Calculated properties

Crystal	Symmetry	Theory	Result	measured
AgCNTe	Cm	HSE06	calculated bandgap 2.66 eV	-
BiNaSe₂	R3̄m	PBEsol	density ρ 6.136 g cm⁻³; average nearest-neighbour interatomic distance 2.957 Å; cell length a 4.167 Å; lattice parameter c 21.05 Å; average distance from the Bi site to its 6 nearest neighbors 2.936 Å	BiNaSe2 (NaCl type, disordered cations, Fm-3m): density = 6.4 g/cm³ (powder, pycnometer)